Computed values

1. Zn2Cd3Te5 (I-4m2): r²SCAN+D3(BJ) average volume per atom 31.9 Å3/atom
2. TaGa (Cmcm): MS0 average volume per atom 15.9 Å3/atom
3. ordered Ga₀.₅Al₀.₅P (R3̄m, No. 166), +3% biaxial strain in the (0001) plane: r²SCAN average volume per atom 21.8 Å3/atom
4. ordered W₀.₂₅Mo₀.₇₅Te₂ (Imm2, No. 44): rVV10 average volume per atom 26.6 Å3/atom
5. K₂CaMgAs₂ (P4̄m2, No. 115): HSE06 average volume per atom 30.0 Å3/atom
6. PbGe₃ (C2/m, No. 12): PET-OMAD-S (machine-learned potential) average volume per atom 27.1 Å3/atom
7. RbPN₂ (I4/mcm, No. 140): r²SCAN average volume per atom 20.8 Å3/atom
8. Mg₂Y₃Zn (P3̄m1, No. 164): r²SCAN+SOC average volume per atom 25.9 Å3/atom